{"compound": "LiBaPdSi2 (lithium barium palladium silicide)", "space_group": "P4/nmm, No. 129", "method": "r2SCAN+rVV10", "net magnetic moment μ [μB/atom]": 0.00}
{"compound": "K2AlF5", "space_group": "P4/mmm", "method": "DFT-PBE", "net magnetic moment μ [μB/atom]": 0.00}
{"compound": "CsBe2(BO3)F2", "space_group": "R32, No. 155", "method": "r2SCAN+rVV10", "net magnetic moment μ [μB/atom]": 0.00}
{"compound": "NaV2O4", "space_group": "Pnma", "method": "r2SCANh", "net magnetic moment μ [μB/atom]": 0.43}
{"compound": "Rb3VSe4 (rubidium vanadium selenide)", "space_group": "I-43m, No. 217", "method": "r2SCAN+rVV10", "net magnetic moment μ [μB/atom]": 0.00}
{"compound": "ZrCl (zirconium chloride)", "space_group": "P-43m, No. 215", "method": "r2SCAN+rVV10", "net magnetic moment μ [μB/atom]": 0.00}
{"compound": "BaTc2Ge2 (barium technetium germanide)", "space_group": "I4/mmm, No. 139", "method": "DFT-r2SCAN", "net magnetic moment μ [μB/atom]": 0.00}
{"compound": "FeCo2Ni2Al3 intermetallic", "space_group": "Pn-3m, No. 224", "method": "DFT-r2SCAN", "net magnetic moment μ [μB/atom]": 0.87}